First-principles data

LiCuInAlTe3S (P1, #1)
functional: HSE06
maximum phonon frequency at Γ (simulation cell): 393.0 cm⁻¹
mixing energy relative to LiCuInAlTe4 and LiCuInAlS4 in the I-4 structure: 21.00 meV atom⁻¹

Sr2Cu3AgTe4 (C222)
functional: HSE06
maximum phonon frequency at Γ (simulation cell): 145.6 cm⁻¹

AlB2-type tungsten diboride (P6/mmm, #191)
functional: PET-MAD-S 1.6 (machine-learned potential)
maximum phonon frequency at Γ (simulation cell): 884.9 cm⁻¹

K2PdS3 (C2/m)
functional: HSE06
maximum phonon frequency at Γ (simulation cell): 309.2 cm⁻¹

Ba4SbICl4 (Cm, #8)
functional: r2SCAN
maximum phonon frequency at Γ (simulation cell): 187.4 cm⁻¹

bunsenite (nickel monoxide)
functional: r2SCAN+rVV10
remark: not the ground state
maximum phonon frequency at Γ (simulation cell): 442.3 cm⁻¹
largest local magnetic moment (spin contribution): 1.698 μB
experiment: ordered moment = 2 μB (for Ni, bulk)

CdHgZn2Te2Se2 (P2, #3)
functional: vdW-DF3-opt1
maximum phonon frequency at Γ (simulation cell): 192.7 cm⁻¹

SrH2SeS (P3m1)
functional: HSE06+D3(BJ)
maximum phonon frequency at Γ (simulation cell): 2697 cm⁻¹
mixing energy relative to SrH2S2 and SrH2Se2 in the P-3m1 structure: 0.903 meV atom⁻¹

CaFeOS (Cmc21)
functional: PBEsol
maximum phonon frequency at Γ (simulation cell): 572.0 cm⁻¹
largest local magnetic moment (spin contribution): 2.579 μB

platinum dibromide (PtBr2) (P21/c, #14)
functional: r2SCAN
maximum phonon frequency at Γ (simulation cell): 242.2 cm⁻¹

La2Ga2TeSe3 (Pm)
functional: HSE06
maximum phonon frequency at Γ (simulation cell): 215.2 cm⁻¹
mixing energy relative to LaGaSe2 and LaGaTe2 in the Pmc21 structure: 4.289 meV atom⁻¹

Ga2GeSe (I-42d, #122)
functional: r2SCAN+D3(BJ)
maximum phonon frequency at Γ (simulation cell): 301.0 cm⁻¹

Co2PdPt (P4/mmm, #123)
functional: EAM (force field)
maximum phonon frequency at Γ (simulation cell): 262.0 cm⁻¹

Cd4STeSe2 (Pc)
functional: PBEsol
maximum phonon frequency at Γ (simulation cell): 265.1 cm⁻¹
mixing energy relative to Cd4SSe3 and Cd4STe3 in the Pmn21 structure: 4.884 meV atom⁻¹
reciprocal of the direction-averaged inverse hole effective mass: 0.197 m0

CaFCl (R-3m)
functional: r2SCAN+D3(BJ)
maximum phonon frequency at Γ (simulation cell): 361.4 cm⁻¹

MgGeSbAsO8 (Cm, #8)
functional: vdW-DF2
maximum phonon frequency at Γ (simulation cell): 829.2 cm⁻¹